Computed values

When an O vacancy near the interface of monoclinic HfO2(001) on amorphous SiO2 (site 3.4 Å inside monoclinic HfO2, counted from interface 1, coordinated to 3 Hf) is calculated with HSE06 (remark: one site in one model; a metastable level; this method missed its lab check), the (0/-1) charge transition level above the VBM of monoclinic HfO2 is 5.44 eV, the (0/-1) defect level below EC of monoclinic HfO2 is 0.24 eV, the trap energy ET − EV for the 0/-1 transition, with respect to the a-SiO2 valence band is 6.00 eV, the separation between the amorphous SiO2 conduction-band edge and the 0/-1 trap level, EC − Et is 1.48 eV, the (-1/-2) charge transition level above the VBM of monoclinic HfO2 is 5.18 eV and the (-1/-2) defect level below EC of monoclinic HfO2 is 0.50 eV.